Computed values

## a C dangling bond (backed by three C, a C on a Si site of the top layer) near the interface of SiO2 on the polar faces of 4H-SiC (model 4), 1.1 Å into the 4H-SiC from interface 1, the Si face, (0001), of 4H-SiC against SiO2
hybrid DFT (HSE06) results
remark: one site in one model; this method missed its lab check
isotropic C-13 HFC of the atom with the most spin, q = 0: 177.4 MHz